ZrMn12 intermetallic (No. 5) by r²SCAN → formation energy 0.01 eV/atom
CoPt4Be intermetallic (No. 123) by r²SCAN → interband ε2 (0.5 eV) 77, interband ε2 (0.75 eV) 59, interband ε2 (1 eV) 40, interband ε2 (1.25 eV) 35, interband ε2 (1.5 eV) 29, interband ε2 (2 eV) 22
Sr3YbIrO6 (strontium ytterbium iridium oxide) (No. 167) by r²SCAN → nearest neighbours (Ir–O) 2.08 Å, nearest neighbours (Yb–O) 2.26 Å, nearest neighbours (Sr–O) 2.51 Å
C26H36Cd2N2Se6 (No. 2) by r²SCAN+rVV10 → mean Bader basin volume (N) 7.3 Å³, mean Bader basin volume (H) 6.5 Å³, mean Bader basin volume (Cd) 20.4 Å³, mean Bader basin volume (C) 10.8 Å³, mean Bader basin volume (Se) 35.2 Å³